Within r2SCAN+rVV10, a film of nickel subsulfide (10-11) on ZrIr3 (100) is found to have an ideal work of separation of 3.48 J/m², a shortest distance across the interface of 2.30 angstrom and a contact potential difference of -0.08 eV.
the hafnium monosilicide (111)/tin (100) interface was studied in r2SCAN+rVV10, where its ideal work of separation equals 1.62 J/m², its work of adhesion (capped at twice the metal surface energy) equals 1.19 J/m², its Young–Dupré contact angle equals 0 deg and its interfacial separation equals 1.67 angstrom.